{"formula": "low-cristobalite SiO2(101) with 4.9 OCH3 per square nanometre", "case": "etch step (*O)3Si(OCH3) + HF(g) + HF(g) → (*O)3SiF + CH3OH(g) + HF(g) (HF replacing OCH3, with a second HF as the proton's relay), simulation cell of 1.63 nm²", "xc": "r2SCAN+rVV10", "remark": "this method missed its lab check on barriers", "Ea (from the adsorbed state) [eV]": 0.87, "relative TS energy (separated reactants = 0) [eV]": -0.18, "activation energy of the reverse reaction starting from the adsorbed products [eV]": 1.27, "overall activation barrier including desorption (largest uphill energy difference from any state to a later one) [eV]": 1.16}